First-principles data

crystal & symmetry & case & functional & remark & result \\
\hline
LaAgAuGe$_{2}$ & I$\bar{4}$m2, No. 119 & - & r²SCAN & - & field gradient Vzz (Au) -8.58 ×10²¹ V/m²; field gradient's asymmetry (Au) 0.00; quadrupole coupling size (Au) 113 MHz; highest NQR line (Au) 56.7 MHz \\
V$_{5}$MnRu$_{2}$ & I4/mmm, No. 139 & - & r2SCAN + spin-orbit coupling & - & orbital moments (spins along c, Mn) 0.011 μB; orbital moments (spins along c, Ru) 0.018 μB; orbital moments (spins along a, Mn) 0.012 μB; orbital moments (spins along a, Ru) 0.017 μB \\
VPd2Pt9 & P4/mmm & - & r2SCAN + spin-orbit coupling & - & magnetic anisotropy constant 1.52 MJ/m³; magnetic anisotropy energy 1.7 meV per magnetic atom \\
Bi$_{2}$Cu$_{2}$O$_{2}$TeSe & P4mm, No. 99 & - & r2SCAN + spin-orbit coupling & The undoped crystal's own electrons and holes change the coefficient by 10 μV/K or more up to 10²⁰ per cm³ at 300 K, up to 10²⁰ at 600 K and up to 10²¹ at 900 K, and the second set's often at heavier doping and lower temperature too. Those values, of which some even have their sign reversed, hang on the gap, and on giving electrons and holes the same relaxation time. r2SCAN can close a real gap. HSE06 gives these bands a gap of 0.24 eV & undoped Seebeck coefficient (c, 600 K) 6 μV/K \\
Zr$_{3}$IrN & Cmcm, No. 63 & 193Ir Mössbauer parameters & r²SCAN & - & quadrupole splitting (Ir) 5.84 mm/s; field gradient Vzz (Ir) 35.7 ×10²¹ V/m²; field gradient's asymmetry (Ir) 0.62 \\
Sr$_{2}$InTaO$_{6}$ & C2/m, No. 12 & $\mathrm{Co_{Ta}}$ center, in the growth that favours it most & r2SCAN with HSE06 band edges & - & formation energy with Fermi level at valence band top (charge +3) -0.76 eV; formation energy with Fermi level at valence band top (charge +2) -0.06 eV; formation energy with Fermi level at valence band top (charge +1) 0.68 eV \\
Sr$_{2}$CoZnN & P4/mmm, No. 123 & - & r2SCAN + spin-orbit coupling & - & magnetic anisotropy constant -0.45 MJ/m³; magnetic anisotropy energy -0.30 meV per magnetic atom \\
IrInGa & Pnma, No. 62 & 193Ir Mössbauer parameters & r²SCAN & - & quadrupole splitting (Ir) -2.04 mm/s; field gradient Vzz (Ir) -12.6 ×10²¹ V/m²; field gradient's asymmetry (Ir) 0.54 \\
MgPtAu & Cmcm & - & r²SCAN & - & field gradient Vzz (Pt) 15.1 ×10²¹ V/m²; field gradient's asymmetry (Pt) 0.13 \\
AsTe & P$\bar{3}$m1, No. 164 & mobile holes (h⁺) & r2SCAN + spin-orbit coupling & The undoped crystal's own electrons and holes change the coefficient by 10 μV/K or more up to 10¹⁹ per cm³ at 300 K, up to 10²⁰ at 600 K and up to 10²⁰ at 900 K, and the second set's often at heavier doping and lower temperature too. Those values, of which some even have their sign reversed, hang on the overlap, and on giving electrons and holes the same relaxation time. r2SCAN can close a real gap & Seebeck coefficient at 600 K (doping 1e+18 per cm³) -23 μV/K; Seebeck coefficient at 600 K (doping 1e+19 per cm³) -14 μV/K; Seebeck coefficient at 600 K (doping 1e+21 per cm³) 37 μV/K \\
α-GeTe & R3m & interstitial Mn & HSE & further charges may be stable & transition level above valence band (+2/+1) 0.49 eV; transition level below conduction band (+2/+1) 0.23 eV \\
AuAsTe4 & C2/m & - & r2SCAN+rVV10 & - & elastic constant (C44) 12.4 GPa; elastic constant (C15) 1.5 GPa; elastic constant (C25) -0.9 GPa; elastic constant (C35) 1.6 GPa \\
Ca$_{2}$YZn & P4mm, No. 99 & - & r²SCAN & - & field gradient's asymmetry (Y) 0.00; field gradient's asymmetry (Zn) 0.00 \\
NbPtGe & Pnma, No. 62 & - & r²SCAN & - & field gradient's asymmetry (Ge) 0.29 \\
Y$_{6}$Pd$_{2}$Si & P$\bar{6}$2m, No. 189 & - & r²SCAN & - & field gradient Vzz (Pd) -4.24 ×10²¹ V/m²; quadrupole coupling size (Pd) 67.7 MHz; highest NQR line (Pd) 20.3 MHz; field gradient Vzz (Si) -1.34 ×10²¹ V/m² \\
CuNiCr$_{4}$Se$_{8}$ & F$\bar{4}$3m, No. 216 & neutral $\mathrm{V_{Cr}}$ center, Cr-rich & r²SCAN & ends as Ni on Cr's site, 4.3 Å from a vacancy of Ni & change of net moment -1.5 μB \\